crystal  symmetry  system  theory  remark  highest Γ-point phonon frequency [1/cm]
rhombohedral MgAl2TiO6  R3  -  MACE-MPA-0 (machine-learned potential)  without LO-TO splitting  703
trigonal Cd3Se2Te  P3m1  (0001) biaxial strain, ε = -1.5%  bond-order (force field)  without LO-TO splitting  224